At the r²SCAN level, Ga2O13Ti6 in C2/m shows a density of 3.98 g/cm³, an energy above competing phases of 121 meV/atom and a cohesive energy of 6.27 eV/atom.

At the r2SCAN+U level, Cu5MgO8 in I-4m2 (remark: without scattering by spins) shows a lattice thermal conductivity along a at 300 K by the Boltzmann equation in r2SCAN+U of 14.44 W/(m K), a lattice thermal conductivity along b at 300 K by the Boltzmann equation in r2SCAN+U of 14.44 W/(m K), a lattice thermal conductivity along c at 300 K by the Boltzmann equation in r2SCAN+U of 12.15 W/(m K), a lattice thermal conductivity in its best direction at 300 K by the Boltzmann equation in r2SCAN+U of 14.44 W/(m K) and a mean lattice thermal conductivity with one isotope of each element at 300 K by the Boltzmann equation in r2SCAN+U of 13.81 W/(m K).

According to r²SCAN, CLi2LuO2Sc in P21/m has a net moment of 0.00 μB/atom.

According to r²SCAN, Hg2K in Imma has a phonon-limited resistivity at 300 K of 56.5 μΩ cm.

At the r²SCAN level, Al2CoCu3O6 in C2/m shows a shear modulus of 85 GPa and a Young's modulus of 223 GPa.

According to PBEsol, Au8Ca3La3LiMg6Te6 in P4/nmm has an energy of formation of -1.02 eV/atom.

At the r²SCAN level, CdIn2HfN4 in I-42m shows a shear modulus of 48 GPa and a Young's modulus of 130 GPa.

At the perturbation theory (r2SCAN) level, MgTe9 in C2 (temperature: 600, bands: hse06, carriers: holes, doping: 19) shows an electronic permittivity, as AMSET was given it of 23.9.

According to r²SCAN, As3CsO16Zr4 in P-42m (temperature: 300) has a lattice thermal conductivity along c at 300 K by the Boltzmann equation in r2SCAN of 1.50 W/(m K).

According to r²SCAN, the (210) surface of orthorhombic BeSiN2 in Pna21 (remark: may be polar) has a surface energy of 2.79 J/m2.

According to PBEsol+U+V, CoCuO2 delafossite (element: Co) has a mean U by linear response of 8.66 eV, a mean V to the ligands by linear response of 1.11 eV and a d share of the valence-band top by PBEsol+U+V of 80 %.

At the HSE06 level, Si8Sb6As8Te9 in P312 shows a calculated band gap of 0.87 eV.